{"compound": "SiO2: α-quartz with 1 O and 3 H added, and 1 Si removed, structure 74a153", "method": "PBEsol", "E − E_initial [eV]": -0.32}
{"compound": "HfO2: polar orthorhombic HfO2 with 1 O, 1 Si, 1 Y and 1 H added, and 2 Hf removed, in charge state −2, structure 9f641b", "method": "r2SCAN", "E − E_initial [eV]": -0.93}
{"compound": "Si: the Si(001) surface with 1 B and 2 Si added, structure 861ad0", "method": "PBEsol", "E − E_initial [eV]": -2.60}